DFT results

crystal	case	theory	remark	result
ligand exchange [TaO(OH)3(H2O)2] + C6H13NO4 → [Ta(C6H10NO4)(OH)2(H2O)] + 3 H2O in water	ligand, in any protonation state: bicinate	ωB97M-V/SMD//B3LYP-D4 with 12 explicit outer waters	not checked against measurements, and ωB97M-V/SMD's mean absolute error on binding constants is 2.5 log units	common logarithm of the reaction equilibrium constant at 25 °C 7.2; ΔG°_rxn(25 °C) -40.9 kJ mol⁻¹
the transition state in the aqueous oxidation of the Ge-H bond of Ge(SiH3)3-H (a cluster model of SiGe) by ClO⁻	3 further explicit waters, etchant at 1 mol/L, one-step oxidation; at this point: Ge-O forms, H-O forms, Ge-H breaks and O-Cl breaks	B3LYP-D4/C-PCM	-	interatomic distance r(Ge-H) for the bond to the departing group 1.646 angstrom; magnitude of the imaginary vibrational frequency 612 cm⁻¹; Ge···O distance for the bond being formed 2.964 angstrom; angle between the forming bond and the leaving-group bond 0 deg